First-principles data

clean Mo(110) surface, band of the antisymmetric deformation of CH3 bonded to Pt (mixed with the antisymmetric deformation of CH3 bonded to two Mo and Pt; 2 modes per cell) at the reacting site after the step Pt(MeCp)Me3 → Pt(MeCp)Me2* + Me*, 1.1 nm² cell; r²SCAN+rVV10 (remark: such values missed their lab check in r2SCAN+rVV10; other bonds also changed, which the equation doesn't show; the product may have lower forms); intensity-weighted band centre (harmonic) 1446 cm^-1; harmonic frequency with H replaced by D 1052 cm^-1
alpha-cristobalite SiO2 (101) surface carrying 4.9 × 10¹⁴ single silanols/cm², band of the O-C stretch of CH2 bonded to C and O (mixed with the bend of OH bonded to Si; the higher in wavenumber of 2 such; one mode per cell) at the reacting site after the step O-HfCl3* + glycol → O-HfCl2(OCH2CH2OH)* + HCl (earlier: HfCl4 binds at O-H and loses Cl as HCl), 1.6 nm² cell; DFT (PBEsol) (remark: such values missed their lab check in r2SCAN+rVV10; another conformer than in r2SCAN+rVV10; the product may have lower forms); ν̃_harm 1099 cm^-1
bare buckled-dimer Ge(100)-p(2×2) surface, band of the symmetric Si-C stretch of CH3 bonded to Si (one mode per cell) at the reacting site after the step SiMe3(NMe2) → SiMe3* + NMe2*, 1.3 nm² cell; rev-vdW-DF2 (remark: the product may have lower forms); ν̃_harm 599 cm^-1
clean W(110) surface, band of the Mo-O stretch of O bonded to Mo and W (mixed with the W-O stretch of O bonded to Mo and W; one mode per cell) at the reacting site after the step MoO2Cl2 → MoO2Cl* + Cl*, 1.1 nm² cell; DFT (PBEsol) (remark: such values missed their lab check in r2SCAN+rVV10; the product may have lower forms); ν̃_harm 646 cm^-1
β-Si3N4(0001) with NH2 and NH coverages of 6.0 and 6.0 nm⁻², gain peak (mostly the antisymmetric N-H stretch of weakly hydrogen-bonded NH2 bonded to Hf and Si) in the infrared difference spectrum (after less before, reacting groups only, field normal to the surface, 20 cm-1 line width) of the step N-H* + Hf(NMe2)4 → N-Hf(NMe2)3* + HNMe2, 1.5 nm² cell; r²SCAN+rVV10 (remark: such values missed their lab check in r2SCAN+rVV10; the product may have lower forms); ν̃_harm 3524 cm^-1
amorphous InGaZnO4 slab bearing 6.9 OH per square nanometer of surface, band of the O-H stretch of weakly hydrogen-bonded OH bonded to two Zn (one mode per cell) at the reacting site after the step O-H* + MoO2Cl2 → O-MoO2Cl* + HCl, 1.2 nm² cell; DFT (PBEsol) (remark: such values missed their lab check in r2SCAN+rVV10; one small patch, and a learned potential made the glass; the product may have lower forms); ν̃_harm 3557 cm^-1
wurtzite ZnO in #186, N–vacancy complex (N(O)–V(Zn)), charge +1, C1 symmetry, local vibrational mode: the 3rd highest of 3, in a phonon gap; HSE06 at r²SCAN's lattice (remark: its lab check passed, but had no case like this; the defect's name may not fit its relaxed structure); ν_harm 304 cm^-1
clean Ir(111) surface, band of the Hf-N stretch of N bonded to two C, Hf and Ir (mixed with the skeletal bend at N bonded to two C, Hf and Ir; one mode per cell) at the reacting site after the step Hf(NMe2)4 → Hf(NMe2)3* + NMe2*, 1.0 nm² cell; r²SCAN+rVV10 (remark: such values missed their lab check in r2SCAN+rVV10; the product may have lower forms); ν̃_harm 528 cm^-1; harmonic frequency with H replaced by D 466 cm^-1
zinc-blende GaAs in F-43m, Be on Ga's site next to Ga on As's site, charge -1, C3v symmetry, local vibrational mode: the highest of 2, 2-fold degenerate; PBEsol at r²SCAN's lattice; harmonic vibrational frequency (64-site supercell, single k-point) 539 cm^-1
2H-WS2, C–C complex (C(S)–C(S)), 2H polytype, at the measured lattice, charge -1, D3h symmetry, local vibrational mode: the 3rd highest of 5, shared by the defect's C and C; HSE06 hybrid DFT; ν_harm 707 cm^-1
cubic GaSb, Be–Ga complex (Be(Ga)–Ga(Sb)), charge -1, C3v symmetry, further mode above the host's phonon bands: the highest of 2, largest on a Ga with 3 Ga as neighbours; r2SCAN meta-GGA; ν_harm 269 cm^-1
clean Si0.5Ge0.5(001)-(2×1) surface, band of the umbrella of SiH3 bonded to Si (one mode per cell) at the reacting site after the step Si2H6(g) → Si2H5* + H* (at the two atoms of one dimer (bare Si and bare Si)), 2.5 nm² cell; rev-vdW-DF2 (remark: the product may have lower forms); ν̃_harm 827 cm^-1
clean Ru(0001) surface, band of the antisymmetric Ru-N stretch of NH bonded to three Ru (2 modes per cell) at the reacting site after the step NH2* → NH* + H* (earlier: NH2 is adsorbed alone), 1.0 nm² cell; rev-vdW-DF2 (remark: such values missed their lab check in r2SCAN+rVV10; the product may have lower forms); intensity-weighted band centre (harmonic) 451 cm^-1
bixbyite Y2O3, O–O complex (O(i)–O(i)), charge 0, C1 symmetry, local vibrational mode: the 2nd highest of 2, mainly a stretch of O-O; HSE06 at r²SCAN's lattice (remark: its lab check passed, but had no case like this); ν_harm 1001 cm^-1
cubic diamond (C), Mg–C complex (Mg(C)–C(i)), charge -2, C1 but nearly Cs symmetry, further mode above the host's phonon bands: the highest of 5 calculated, largest on a C with 4 C as neighbours; r2SCAN meta-GGA (remark: the defect has a further local mode, which wasn't calculated); ν_harm 6522 cm^-1
α-Al2O3 in R-3c, C on O's site next to Zn on Al's site, charge +1, C1 symmetry, local vibrational mode: the only one; HSE06 at r²SCAN's lattice (remark: its lab check passed, but had no case like this; may lie within the host's longitudinal optical band); ν_harm 947 cm^-1